First-principles data

Task: estimate the DFT-r2SCAN result for Y$_{2}$NiIr$_{3}$Si$_{4}$ [P$\bar{4}$m2].
Answer: number of electrons in occupied 4d states per Y atom 2.1, yttrium 4d band centre (filled states only, Fermi level at zero) -2.93 eV, number of electrons in occupied 3d states per Ni atom 8.8, nickel 3d band centre (filled states only, Fermi level at zero) -2.36 eV, number of electrons in occupied 5d states per Ir atom 8.1 and iridium 5d band centre (filled states only, Fermi level at zero) -3.53 eV

Task: estimate the DFT-r2SCAN result for VFe$_{5}$Ni$_{6}$ [C2/m].
Answer: V 3d projected DOS at the Fermi level (states/eV per V atom) 0.90, Fe 3d projected DOS at the Fermi level (states/eV per Fe atom) 0.47 and Ni 3d projected DOS at the Fermi level (states/eV per Ni atom) 0.34

Task: estimate the DFT-r2SCAN result for BaIrZn$_{3}$ [Pm$\bar{3}$m].
Answer: electronic DOS at the Fermi energy 0.50 per eV per atom

Q: What does DFT-r2SCAN give for MgHf2Cu2 [P4/mbm]?
A: The width of the hyperbolic frequency range is 0.00 eV and the ⟨ε$_{2}$^inter⟩ (800–2500 nm) is 41.

Q: What does DFT-r2SCAN give for Na3Mn2TaSe6 [C2/m]?
A: The principal EFG component V$_{zz}$ at the Mn site is 0.146 ×10²¹ V/m², the EFG asymmetry parameter η at the Mn site is 0.07, the size of the Mn NMR quadrupolar coupling C$_{Q}$ is 1.17 MHz, the highest nuclear quadrupole resonance frequency of manganese is 0.350 MHz, the principal EFG component V$_{zz}$ at the Ta site is -1.33 ×10²¹ V/m² and the EFG asymmetry parameter η at the Ta site is 0.36.

Q: What does DFT-r2SCAN give for Ti$_{5}$As$_{3}$ [Pnma]?
A: The resistivity–mean free path product along the worst axis is 31.8 ×10⁻¹⁶ Ω m².

Q: What does DFT-r2SCAN give for Ca$_{6}$Ag$_{5}$Au [Cmmm]?
A: The lightness in the CIE L*a*b* color space is 84, the redness (a*) is -2, the CIELAB b* is 11 and the CIELAB chroma is 11.

Q: What does DFT-r2SCAN give for ScZrCo10 [Pmmm]?
A: The enthalpy of formation is -0.1 eV/atom.

Q: What does DFT-r2SCAN give for AgAuF4 [I4/mcm]?
A: The linear pressure coefficient of E$_{g}$ is -73.5 meV/GPa, the theoretical band gap volume deformation potential is 3.79 eV, the theoretical direct band gap deformation potential ∂E$_{g}$,dir/∂ln V is 3.77 eV and the bulk modulus is 51.6 GPa.

Q: What does r2SCAN+U shifted to the HSE06 gap give for CaFe$_{2}$O$_{2}$(AsO$_{4}$)$_{2}$ [C2/m]?
A: The n at 589 nm along the indicatrix axis 13° from the crystallographic c axis is 2.35, the n (λ = 589 nm, E at 37° to a) is 2.66 and the n (E ∥ b, λ = 589 nm) is 3.24.

Q: What does r2SCAN shifted to the HSE06 gap give for K2TcO4 [C2/m]?
A: The theoretical optical absorption onset relative to E$_{g}$ is 0.88 eV, the lowest photon energy with direct absorption coefficient α$_{dir}$ ≥ 10 μm⁻¹ is 2.89 eV, the direct optical absorption coefficient α at λ = 589 nm is 0.54 per μm and the theoretical maximum power conversion efficiency of a 0.5 μm thick solar cell from direct absorption is 5.0 %.

Task: estimate the DFT-r2SCAN result for La$_{2}$Ru [P4$_{2}$/mnm].
Answer: electronic DOS at the Fermi energy 0.39 per eV per atom

Task: estimate the r2SCAN+rVV10 shifted to the HSE06 gap result for TlThTe$_{2}$Br [P2$_{1}$/m].
Answer: theoretical optical absorption onset relative to E$_{g}$ 0.43 eV, lowest photon energy with direct absorption coefficient α$_{dir}$ ≥ 10 μm⁻¹ 2.71 eV, direct optical absorption coefficient α at λ = 589 nm 0.20 per μm and theoretical maximum power conversion efficiency of a 0.5 μm thick solar cell from direct absorption 13.4 %

Task: estimate the DFT-r2SCAN result for Sr$_{3}$GaTi$_{2}$O$_{9}$ [P$\bar{3}$m1].
Answer: interband contribution to ε$_{2}$ at 0.5 eV 3.7, interband contribution to ε$_{2}$ at 0.75 eV 0.98, interband contribution to ε$_{2}$ at 1 eV 0.39, interband contribution to ε$_{2}$ at 1.25 eV 0.11, interband contribution to ε$_{2}$ at 1.5 eV 0.05 and interband contribution to ε$_{2}$ at 2 eV 0.16

Task: estimate the r2SCAN + spin-orbit coupling result for Lu$_{3}$AuO$_{6}$ [P$\bar{1}$].
Answer: valence-band spin splitting Δ$_{v}$ 0.00 meV, valence-band spin-splitting coefficient α 0.00 eV Å, magnitude of the conduction-band spin splitting 0.00 meV and conduction-band spin-splitting coefficient α 0.00 eV Å

Task: estimate the r2SCAN+rVV10 shifted to the HSE06 gap result for Mn$_{3}$Si$_{2}$Te$_{6}$ [P$\bar{3}$1c].
Answer: theoretical optical absorption onset relative to E$_{g}$ 0.72 eV, lowest photon energy with direct absorption coefficient α$_{dir}$ ≥ 10 μm⁻¹ 2.32 eV, direct optical absorption coefficient α at λ = 589 nm 4.5 per μm and theoretical maximum power conversion efficiency of a 0.5 μm thick solar cell from direct absorption 14.8 %

Q: What does DFT-r2SCAN give for Ti$_{4}$AlC$_{2}$Se [P$\bar{6}$m2]?
A: The free-carrier plasma frequency is 2.79 eV, the rms electron group velocity at E$_{F}$ is 4.18 ×10⁵ m/s, the product of resistivity and mean free path is 27.0 ×10⁻¹⁶ Ω m², the lowest free-carrier plasma energy is 1.77 eV, the plasma frequency along the direction where it is highest is 3.17 eV and the product of resistivity and electron mean free path along the most favourable axis is 21.0 ×10⁻¹⁶ Ω m².

Q: What does DFT-r2SCAN give for Ru$_{2}$TaSn [I4/mmm]?
A: The intensity reflection coefficient at 450 nm is 57 %, the intensity reflection coefficient at 550 nm is 52 %, the intensity reflection coefficient at 633 nm is 50 % and the intensity reflection coefficient at 650 nm is 50 %.

Q: What does r2SCAN shifted to the HSE06 gap give for Ca$_{6}$CoN$_{5}$ [P6$_{3}$/mcm]?
A: The theoretical optical absorption onset relative to E$_{g}$ is 0.37 eV, the lowest photon energy with direct absorption coefficient α$_{dir}$ ≥ 10 μm⁻¹ is 2.64 eV, the direct optical absorption coefficient α at λ = 589 nm is 0.70 per μm and the theoretical maximum power conversion efficiency of a 0.5 μm thick solar cell from direct absorption is 17.6 %.

Q: What does DFT-r2SCAN give for Ba8RhAu2Ga [Cmmm]?
A: The Ba 5d projected DOS at the Fermi level (states/eV per Ba atom) is 0.73, the Rh 4d projected DOS at the Fermi level (states/eV per Rh atom) is 0.10, the Au 5d projected DOS at the Fermi level (states/eV per Au atom) is 0.017, the Ga 4s projected DOS at the Fermi level (states/eV per Ga atom) is 0.071 and the Ga 4p projected DOS at the Fermi level (states/eV per Ga atom) is 1.31.

Q: What does r2SCAN+rVV10 shifted to the HSE06 gap give for Na2LiIBr6 [P1]?
A: The theoretical optical absorption onset relative to E$_{g}$ is 0.16 eV, the lowest photon energy with direct absorption coefficient α$_{dir}$ ≥ 10 μm⁻¹ is 2.66 eV, the direct optical absorption coefficient α at λ = 589 nm is 0.00 per μm and the theoretical maximum power conversion efficiency of a 0.5 μm thick solar cell from direct absorption is 11.4 %.

Task: estimate the r2SCAN+U result for VP2O7 [P21].
Answer: n-type DOS effective mass 7.3 m₀, conduction-band effective DOS at 300 K 5e+20 per cm³, energy distance to the next-lowest conduction band with the same spin orientation 0.00 eV, separation between E$_{c}$↑ and E$_{c}$↓ 0.84 eV, effective mass (holes) 5.1 m₀ and m$_{h}$* (DOS) 2.9 m₀

Task: estimate the DFT-r2SCAN result for RbBeAsO4 [Pna21].
Answer: mean Bader basin volume V$_{Bader}$ of Rb 25.8 Å³, mean Bader basin volume V$_{Bader}$ of Be 1.4 Å³, mean Bader basin volume V$_{Bader}$ of As 7.5 Å³ and mean Bader basin volume V$_{Bader}$ of O 16.1 Å³

Q: What does r2SCAN+U give for Mg$_{14}$TiVO$_{16}$ [P4/mmm]?
A: The size of the V NMR quadrupolar coupling C$_{Q}$ is 0.759 MHz and the highest nuclear quadrupole resonance frequency of vanadium is 0.163 MHz.